Computed values

C4H8N3O4P (P1), at a pressure of 4.5 GPa by rVV10 (remark: doubtful) → hole mass (harmonic mean over directions) 3.523 m_e
C2N4O4S3 (C2/c) by SCAN+rVV10 → hole mass (harmonic mean over directions) 3.430 m_e
ordered PbS0.5Se0.5 (P4mm) by GLLB-SC → hole mass (harmonic mean over directions) 0.150 m_e
GaSe2 (P1), +2.4% [100] uniaxial strain by r2SCAN → hole mass (harmonic mean over directions) 1.631 m_e, energy relative to the unstrained cell 3.261 meV/atom, uniaxial stress, positive in tension 1.705 GPa
4H-CGe, -1.5% [0001] uniaxial strain by LMBJ → hole mass (harmonic mean over directions) 0.444 m_e
ordered Al0.5Ga0.5N (P3m1), +1.2% [11-20] uniaxial strain by PBEsol → hole mass (harmonic mean over directions) 0.613 m_e, energy relative to the unstrained cell 1.375 meV/atom, uniaxial stress, positive in tension 3.421 GPa
GeLiNaO6Te (R3), -1% isotropic strain within the (0001) plane by HSE06 (remark: doubtful) → hole mass (harmonic mean over directions) 4.858 m_e
ordered W0.75Mo0.25O3 (I4mm), at a pressure of 12 GPa by MS2 (remark: doubtful) → hole mass (harmonic mean over directions) 1.566 m_e